Simulation summary

With DFT (r2SCAN), we obtain for Al₃PAs₂ in #44 a longest distance from P to its first shell of neighbours of 2.391 Å.
With DFT (r2SCAN), we obtain for InAl2NP2 in Imm2 (+3% biaxial strain in the (001) plane) a longest distance from P to its first shell of neighbours of 2.547 Å and a strain normal to the (001) plane of -3.499 %.
With DFT (r2SCAN), we obtain for IrSbP in P21/c (+3% biaxial strain in the (001) plane) a longest distance from P to its first shell of neighbours of 2.612 Å and a strain normal to the (001) plane of -1.367 %.
Calculations on ordered In₀.₄Al₀.₆As₀.₆P₀.₄ in #44 (at 2 GPa) with DFT (r2SCAN) yield a longest distance from P to its first shell of neighbours of 2.518 Å and a change in volume of -2.552 %.